With r²SCAN, we obtain for CuNiSbS<sub>3</sub> (P2<sub>1</sub>2<sub>1</sub>2<sub>1</sub>) an ion-clamped dielectric constant (r²SCAN) of 18.54.
Calculations on pyrochlore Lu2Hf2O7 (Fd-3m) with r²SCAN yield an ion-clamped dielectric constant (r²SCAN) of 4.28.
Calculations on triclinic Mg<sub>2</sub>V<sub>2</sub>O<sub>7</sub> with r²SCAN yield an ion-clamped dielectric constant (r²SCAN) of 3.76.
Calculations on chalcopyrite AgAlSe<sub>2</sub> with r²SCAN yield an ion-clamped dielectric constant (r²SCAN) of 6.12.
Calculations on Mg<sub>8</sub>CdZn<sub>3</sub>Te<sub>12</sub> (P1) with r²SCAN yield an ion-clamped dielectric constant (r²SCAN) of 5.74.
Calculations on CdTi(BO<sub>3</sub>)<sub>2</sub> (R-3) with r²SCAN yield an ion-clamped dielectric constant (r²SCAN) of 4.28.
With r²SCAN, we obtain for MgHgSe2 (Pmn21) an ion-clamped dielectric constant (r²SCAN) of 6.72.
Calculations on SrAl<sub>2</sub>O<sub>4</sub> (P2<sub>1</sub>) with r²SCAN yield an ion-clamped dielectric constant (r²SCAN) of 2.77.
With r²SCAN, we obtain for SrAl<sub>2</sub>SiO<sub>3</sub>N<sub>2</sub> (P2<sub>1</sub>2<sub>1</sub>2<sub>1</sub>) an ion-clamped dielectric constant (r²SCAN) of 3.38.
Calculations on AgCd<sub>2</sub>GaS<sub>4</sub> (I-42m) with r²SCAN yield an ion-clamped dielectric constant (r²SCAN) of 5.80.
With r²SCAN, we obtain for Sr<sub>2</sub>(O<sub>2</sub>)F<sub>2</sub> (C2/m) an ion-clamped dielectric constant (r²SCAN) of 2.55.
Calculations on NiAs-type MgTe (P63/mmc) with r²SCAN yield an ion-clamped dielectric constant (r²SCAN) of 7.60.
Calculations on Cu2CdGeSeS3 (Cm) with r²SCAN yield an ion-clamped dielectric constant (r²SCAN) of 8.87.
With r²SCAN, we obtain for TlScO<sub>2</sub> (Pmmn) an ion-clamped dielectric constant (r²SCAN) of 9.35.
With r²SCAN, we obtain for GaGeSe (R-3m) an ion-clamped dielectric constant (r²SCAN) of 8.74.
With r²SCAN, we obtain for Ge<sub>2</sub>SiO<sub>6</sub> (Ibam) an ion-clamped dielectric constant (r²SCAN) of 2.49.
With r²SCAN, we obtain for AgZnInSe<sub>3</sub> (Cm) an ion-clamped dielectric constant (r²SCAN) of 7.84.
Calculations on K3AuSe2 (R-3c) with r²SCAN yield an ion-clamped dielectric constant (r²SCAN) of 3.59.
Calculations on hexagonal GeSb4Te7 (P-3m1) with r²SCAN yield an ion-clamped dielectric constant (r²SCAN) of 41.82.